Simulation summary

NaGeVSe3 in P21/m by r2SCAN+rVV10 -> site-resolved magnetic moment (V) 1.87 μ_B
Ba2CaSbO6 in R-3 by r2SCAN -> site-resolved magnetic moment (O) 0.16 μ_B
CrFe3Ir4 in I4/mmm by r2SCAN -> site-resolved magnetic moment (Cr) -2.52 μ_B
Fe3Ni4Rh in Pmma by r2SCAN -> site-resolved magnetic moment (Rh) 0.79 μ_B
Ti2Mn3Si in P63/mmc by r2SCAN -> site-resolved magnetic moment (Ti) -0.55 μ_B
Ni9IrPt2 in P4/mmm by r2SCAN -> site-resolved magnetic moment (Ir) 0.86 μ_B, site-resolved magnetic moment (Pt) 0.34 μ_B
NiIr3 in P4/mmm by r2SCAN -> site-resolved magnetic moment (Ni) 0.33 μ_B
FePt3Cu in C2/c by r2SCAN -> site-resolved magnetic moment (Fe) 3.43 μ_B, site-resolved magnetic moment (Cu) 0.04 μ_B